Simulation summary

* gaseous TaCl4(NEtMe)⁻, doublet, anion of: tetrachloro(ethylmethylamido)tantalum: ωB97X-D3(BJ) net atomic charge of tantalum in the Hirshfeld scheme 0.47 e, algebraically smallest Hirshfeld charge of an individual chlorine atom -0.33 e, highest net charge on an individual chlorine atom from Hirshfeld population analysis -0.28 e, Hirshfeld charge on the NEtMe ligand -0.25 e, Hirshfeld spin on Ta 0.79, lowest Hirshfeld spin population on a single Cl atom 0.01
* gaseous TaF5(py)⁺, doublet, cation of: pentafluoro(pyridine)tantalum: ωB97X-D3(BJ) net atomic charge of tantalum in the Hirshfeld scheme 0.92 e, algebraically smallest Hirshfeld charge of an individual fluorine atom -0.23 e, highest net charge on an individual fluorine atom from Hirshfeld population analysis -0.16 e, Hirshfeld charge on the pyridine ligand 1.15 e, Hirshfeld spin on Ta 0.00, Hirshfeld N$_α$ − N$_β$ for each F atom 0.00